W3Al [Pm-3n], (221) surface
functional: r2SCAN
surface energy σ: 3.4 J/m^2

Cu2 In1 Mg6(111) slab [Immm]
functional: r2SCAN
surface energy σ: 0.8 J/m^2

Ag2HgSiTe2S2 [C2], (100) surface
functional: r2SCAN+rVV10
surface energy σ: 0.3 J/m^2

C2 Nb4 Si1(001) slab [Cmcm]
functional: r2SCAN
surface energy σ: 2.5 J/m^2

As1 In1 Te1 Zn1(01-12) slab [R3m]
functional: r2SCAN+rVV10
remark: may be polar
surface energy σ: 0.8 J/m^2

B2 Ru5 Ta3(210) slab [P4/mbm]
functional: r2SCAN+rVV10
surface energy σ: 3.6 J/m^2

KCuZrS3 [Cmcm], (130) surface
functional: r2SCAN+rVV10
surface energy σ: 0.6 J/m^2

B1 Ge1 Ta4(102) slab [P4/nbm]
functional: r2SCAN
surface energy σ: 2.8 J/m^2

Zn15PtO16 [Cm], (021) surface
functional: r2SCAN
remark: may be polar
surface energy σ: 1.0 J/m^2

Br4 K1 Tm1(100) slab [C2/c]
functional: r2SCAN+rVV10
surface energy σ: 0.1 J/m^2

Sb3 Zr5(11-22) slab [P63/mcm]
functional: r2SCAN
surface energy σ: 1.2 J/m^2

CS2 [Cmce], (010) surface
functional: r2SCAN+rVV10
surface energy σ: 0.1 J/m^2